{"formula": "Cr3P2", "sg": "P4/mbm", "xc": "TM", "net spin moment [μB per atom]": 0.59}
{"formula": "Y2MnS4", "sg": "Cmc21, #36", "case": "in the ferromagnetic phase", "xc": "r2SCAN", "net spin moment [μB per atom]": 0.71}
{"formula": "VMn2Al5", "sg": "I4/mmm, #139", "xc": "optB86b-vdW", "net spin moment [μB per atom]": 0.51}
{"formula": "MgCuZn4O6", "sg": "P3", "xc": "r2SCAN", "net spin moment [μB per atom]": 0.08}
{"formula": "Y2CoRu2", "sg": "Immm, #71", "xc": "r2SCAN", "net spin moment [μB per atom]": 0.32}
{"formula": "La2Mn3ZnSi4", "sg": "P-4m2, #115", "case": "in the ferromagnetic phase", "xc": "rev-vdW-DF2", "net spin moment [μB per atom]": 0.65}
{"formula": "Re3Fe2Ni2", "sg": "Imm2", "case": "at 15 GPa", "xc": "r2SCAN", "net spin moment [μB per atom]": 0.55}
{"formula": "Co2Ag2Ir3", "sg": "Cm, #8", "xc": "LDA", "net spin moment [μB per atom]": 0.48}
{"formula": "Ti3PbO", "sg": "Pm-3m", "xc": "rVV10+SOC", "net spin moment [μB per atom]": 0.40}
{"formula": "Ru3Ge", "sg": "Pm-3m, #221", "xc": "MS2", "net spin moment [μB per atom]": 0.60}
{"formula": "Ta4OsFe3", "sg": "P4/mmm, #123", "xc": "r²SCAN+rVV10", "net spin moment [μB per atom]": 0.47}
{"formula": "Li2MnGeSe4", "sg": "I-42m, #121", "case": "120° spiral magnetic order", "xc": "r2SCAN", "net spin moment [μB per atom]": 0.00}
{"formula": "VMnFe", "sg": "P4/nmm", "xc": "LDA", "remark": "doubtful: the cell isn't fully relaxed", "net spin moment [μB per atom]": 0.22}
{"formula": "MnCo", "sg": "Pm-3m, #221", "case": "+4.5% axial strain along [001] at fixed cross-section", "xc": "PBEsol", "net spin moment [μB per atom]": 2.02}
{"formula": "Mo2ZrVSe8", "sg": "Pmm2, #25", "xc": "r2SCAN", "net spin moment [μB per atom]": 0.06}
{"formula": "SnReS4", "sg": "C2/m", "xc": "r²SCAN-L", "net spin moment [μB per atom]": 0.42}
{"formula": "cubic potassium hexachlororhenate", "case": "under uniaxial strain of +1.5% in the [001] direction", "xc": "r2SCAN", "remark": "not the ground state", "net spin moment [μB per atom]": 0.33}
{"formula": "TlUF6", "sg": "R-3, #148", "xc": "optPBE-vdW", "net spin moment [μB per atom]": 0.12}
{"formula": "cobalt metaborate (CoB2O4)", "sg": "C2/c, #15", "case": "up-down-up-down spin configuration", "xc": "PBEsol+U", "net spin moment [μB per atom]": 0.00}
{"formula": "MnFe4Pt3Pd4", "sg": "Pmmm, #47", "xc": "PBEsol", "remark": "not the ground state; doubtful: it relaxed to a cell whose proportions differ from the given one's by over 8%", "net spin moment [μB per atom]": 1.49}
{"formula": "FePd4", "sg": "I4/m, #87", "case": "parallel magnetic moments", "xc": "AM05", "net spin moment [μB per atom]": 0.88}
{"formula": "Mn2Ag2AsS6", "sg": "C2/c", "xc": "PBEsol", "remark": "doubtful: the cells may differ in a second way, such as a distortion that only some of them made, so their differences needn't come from the stated change", "net spin moment [μB per atom]": 0.41}
{"formula": "MnPt5Co6", "sg": "Cmmm, #65", "xc": "HSE06", "net spin moment [μB per atom]": 1.54}
{"formula": "NpCuS2", "sg": "P21/c, #14", "xc": "OFR2", "net spin moment [μB per atom]": 1.00}